Calculated properties

formula; space group; case; functional; remark; result
FePt2; I41/amd, No. 141; (001) surface, 17.2 Å film; HISS; -; net magnetic moment μ 1.31 μB per atom
Ca2Pd4InSb3; P-4m2, No. 115; neutral Sb(Ca) defect, 30-atom cell; BEEF-vdW; -; electronic density of states near the Fermi level (within about 0.4 eV) 0.467 states/eV per atom
MgBeHg4S6; Cm, No. 8; -; optPBE-vdW; -; "hole effective mass (harmonic mean over directions) 0.330 mₑ; E_mix (ref. MgHg2S3 and BeHg2S3, both Cmc21) 6.767 meV/atom"
ordered InP0.5As0.5; Pca21, No. 29; (100) surface, 3.6 Å film; HSEsol; -; calculated energy gap 2.39 eV
Mg4PdBi; C2/c; (001) surface, 7.9 Å film; r2SCAN+SOC; doubtful: it includes the strain energy of another functional's geometry; surface formation energy 0.82 J/m^2
TaNb2; Cmmm; neutral H interstitial, 24-atom cell, Ta-rich; r2SCAN+SOC; doubtful: it includes the strain energy of another functional's geometry; defect formation enthalpy ΔH_f -0.50 eV
Na2TiF6; P-31m; O substituting for F, 1 in 18; HSE06 hybrid DFT; -; "a 5.424 Å; unit-cell parameter c 4.663 Å; d_avg (doped site to nearest atom) 1.939 Å; volume change per atom 0.813 %"
ScGa2N3; Cmc21; (110) surface, 9.7 Å film; DFT-LDA; -; ionization potential (IP) 5.13 eV